DFT results

1. Bi2Pb2Se5 (space group P-3m1, trigonal): r²SCAN shifted to the HSE06 gap with spin–orbit coupling calculated onset energy in excess of the band gap Eg 0.19 eV, photon energy hν at the 10 per micron onset of direct absorption 1.18 eV, optical absorption coefficient for vertical transitions at a wavelength of 589 nm 58 per μm, η_max of an ideal 0.5 μm thick solar cell (direct transitions only) 5.7 %
2. FrGdSe2 (space group R-3m): r²SCAN+rVV10 shifted to the HSE06 gap calculated onset energy in excess of the band gap Eg 0.50 eV, photon energy hν at the 10 per micron onset of direct absorption 3.24 eV, optical absorption coefficient for vertical transitions at a wavelength of 589 nm 0.00 per μm, η_max of an ideal 0.5 μm thick solar cell (direct transitions only) 4.3 %
3. AlB12H12 (space group P-1, triclinic): r²SCAN+rVV10 shifted to the HSE06 gap calculated onset energy in excess of the band gap Eg 0.13 eV, photon energy hν at the 10 per micron onset of direct absorption 4.44 eV, optical absorption coefficient for vertical transitions at a wavelength of 589 nm 0.35 per μm, η_max of an ideal 0.5 μm thick solar cell (direct transitions only) 5.3 %
4. PaCa3Na2Te6 (space group C2/m, monoclinic): r²SCAN+rVV10 shifted to the HSE06 gap calculated onset energy in excess of the band gap Eg 1.26 eV, photon energy hν at the 10 per micron onset of direct absorption 3.74 eV, optical absorption coefficient for vertical transitions at a wavelength of 589 nm 0.00 per μm, η_max of an ideal 0.5 μm thick solar cell (direct transitions only) 3.5 %
5. YFrPo2 (space group P63/mmc, hexagonal): r²SCAN+rVV10 shifted to the HSE06 gap calculated onset energy in excess of the band gap Eg 0.43 eV, photon energy hν at the 10 per micron onset of direct absorption 2.56 eV, optical absorption coefficient for vertical transitions at a wavelength of 589 nm 0.45 per μm, η_max of an ideal 0.5 μm thick solar cell (direct transitions only) 16.3 %
6. Th2CN4 (space group I4/mmm, tetragonal): r²SCAN shifted to the HSE06 gap calculated onset energy in excess of the band gap Eg 0.72 eV, photon energy hν at the 10 per micron onset of direct absorption 4.56 eV, optical absorption coefficient for vertical transitions at a wavelength of 589 nm 0.00 per μm, η_max of an ideal 0.5 μm thick solar cell (direct transitions only) 6.0 %
7. FeBi2CaO6 (space group R3, rhombohedral): r²SCAN+U shifted to the HSE06 gap calculated onset energy in excess of the band gap Eg 0.05 eV, photon energy hν at the 10 per micron onset of direct absorption 1.24 eV, optical absorption coefficient for vertical transitions at a wavelength of 589 nm 1.2 per μm, η_max of an ideal 0.5 μm thick solar cell (direct transitions only) 29.7 %
8. CoTeO4 (space group P21/c, monoclinic): r²SCAN+U shifted to the HSE06 gap calculated onset energy in excess of the band gap Eg 0.74 eV, photon energy hν at the 10 per micron onset of direct absorption 3.48 eV, optical absorption coefficient for vertical transitions at a wavelength of 589 nm 0.018 per μm, η_max of an ideal 0.5 μm thick solar cell (direct transitions only) 7.7 %